Ni3N [P6322], (11-21) surface, no spin
functional: r2SCAN
surface energy: 1.73 J/m2

hexagonal C2Mo2TiZn [P63/mmc], (10-11) slab
functional: r2SCAN
surface energy: 2.30 J/m2